DFT (r2SCAN) predicts that Li2PdP2O7 (space group Imma) has an rms displacement u_rms of Li along [100] at T = 298 K of 0.136 Å, a u_rms(Li) along b at 298 K of 0.113 Å, an rms displacement of Li along c at 298 K of 0.160 Å, an rms displacement u_rms of Pd along [100] at T = 298 K of 0.106 Å, a u_rms(Pd) along b at 298 K of 0.080 Å and an rms displacement of Pd along c at 298 K of 0.113 Å. r²SCAN+rVV10 gives SrYAgTe2S (space group Cmcm) an rms displacement u_rms of S along [100] at T = 298 K of 0.094 Å, a u_rms(S) along b at 298 K of 0.104 Å and an rms displacement of S along c at 298 K of 0.096 Å. DFT (r2SCAN) gives CsNa2Be6(BO3)5 (space group C2) an rms displacement u_rms of O along [100] at T = 298 K of 0.110 Å, a u_rms(O) along b at 298 K of 0.118 Å and an rms displacement of O along c at 298 K of 0.096 Å. DFT (r2SCAN) predicts that FeCo3 (space group P4/mmm) has an rms displacement of Fe along c at 298 K of 0.060 Å, a r.m.s. amplitude of thermal vibration of Fe transverse to the c-axis at T = 298 K of 0.058 Å, an rms displacement of Co along c at 298 K of 0.062 Å and a r.m.s. amplitude of thermal vibration of Co transverse to the c-axis at T = 298 K of 0.063 Å. DFT (r2SCAN) gives GaZrSbO6 (space group P42nm) an rms displacement of O along c at 298 K of 0.066 Å and a r.m.s. amplitude of thermal vibration of O transverse to the c-axis at T = 298 K of 0.077 Å. DFT (r2SCAN) predicts that YHfSbO6 (space group P-31c) has an rms displacement of O along c at 298 K of 0.081 Å and a r.m.s. amplitude of thermal vibration of O transverse to the c-axis at T = 298 K of 0.076 Å. DFT (r2SCAN) gives Na4Sn2Si3O12 (space group R-3c) an rms displacement of Na along c at 298 K of 0.179 Å, a r.m.s. amplitude of thermal vibration of Na transverse to the c-axis at T = 298 K of 0.121 Å, an rms displacement of Sn along c at 298 K of 0.058 Å, a r.m.s. amplitude of thermal vibration of Sn transverse to the c-axis at T = 298 K of 0.060 Å, an rms displacement of Si along c at 298 K of 0.073 Å and a r.m.s. amplitude of thermal vibration of Si transverse to the c-axis at T = 298 K of 0.060 Å. DFT (r2SCAN) predicts that rocksaline MgMoN2 has an rms displacement of Mg along c at 298 K of 0.060 Å, a r.m.s. amplitude of thermal vibration of Mg transverse to the c-axis at T = 298 K of 0.060 Å, an rms displacement of Mo along c at 298 K of 0.040 Å, a r.m.s. amplitude of thermal vibration of Mo transverse to the c-axis at T = 298 K of 0.038 Å, an rms displacement of N along c at 298 K of 0.053 Å and a r.m.s. amplitude of thermal vibration of N transverse to the c-axis at T = 298 K of 0.056 Å. DFT (r2SCAN) gives HfTi3O8 (space group P-1) an rms displacement u_rms of Hf along [100] at T = 298 K of 0.056 Å, a u_rms(Hf) along b at 298 K of 0.056 Å, an rms displacement of Hf along c at 298 K of 0.057 Å, an rms displacement u_rms of Ti along [100] at T = 298 K of 0.066 Å, a u_rms(Ti) along b at 298 K of 0.065 Å and an rms displacement of Ti along c at 298 K of 0.064 Å. DFT (r2SCAN) gives SmRh4B4 (space group P42/nmc) an rms displacement of Sm along c at 298 K of 0.063 Å, a r.m.s. amplitude of thermal vibration of Sm transverse to the c-axis at T = 298 K of 0.071 Å, an rms displacement of Rh along c at 298 K of 0.067 Å, a r.m.s. amplitude of thermal vibration of Rh transverse to the c-axis at T = 298 K of 0.066 Å, an rms displacement of B along c at 298 K of 0.084 Å and a r.m.s. amplitude of thermal vibration of B transverse to the c-axis at T = 298 K of 0.080 Å. r²SCAN+rVV10 predicts that rhombohedral Bi2Se3 (space group R-3m) has an rms displacement of Bi along c at 298 K of 0.136 Å, a r.m.s. amplitude of thermal vibration of Bi transverse to the c-axis at T = 298 K of 0.102 Å, an rms displacement of Se along c at 298 K of 0.122 Å and a r.m.s. amplitude of thermal vibration of Se transverse to the c-axis at T = 298 K of 0.099 Å. DFT (r2SCAN) gives SnO(SeO3) (space group Ima2) an rms displacement u_rms of O along [100] at T = 298 K of 0.112 Å, a u_rms(O) along b at 298 K of 0.135 Å and an rms displacement of O along c at 298 K of 0.119 Å.